Simulation summary

compound; symmetry; system; method; remark; result
monoclinic Al4GaInP2As4; Cm, no. 8; +3% equibiaxial strain in (100), other strain components zero; r²SCAN; without LO-TO splitting; highest phonon wavenumber at q = 0 (without LO–TO splitting) 394 1/cm
monoclinic POFCl2; P21/c, no. 14; under 2 GPa pressure; MACE-MPA-0+D3(BJ) (machine-learned potential); -; atomic volume 19.4 Å³ per atom
orthorhombic Tl2Ba2O5; Ima2, no. 46; biaxially strained by -2.4% in the (001) plane; r²SCAN; -; wavenumber of the lowest-lying optical phonon at the Brillouin zone centre (negative if imaginary) -211.0 1/cm
MgZn2In2O6; R3m; on the lattice of CdZn2In2O6; HSE; -; calculated smallest valence-to-conduction band gap at the same k-point 2.205 eV
rhombohedral InLi2RbCl6; R-3, no. 148; -; GGA-PBEsol; -; "one-third of the trace of the high-frequency dielectric tensor 2.671; polarization-averaged long-wavelength refractive index 1.634; birefringence n_∥ − n_⊥ relative to the optic axis -0.115"
CaSe; F-43m; -; GGA-PBEsol; -; atomic volume 34.4 Å³ per atom
monoclinic ordered PbMgSe0.5S0.5Te; Pm, no. 6; -; GGA-PBEsol; doubtful; static relative permittivity 37.9
MgSi2O5; Cmcm; -; PET-MAD-S 1.6 (machine-learned potential); without LO-TO splitting; highest phonon wavenumber at q = 0 (without LO–TO splitting) 920 1/cm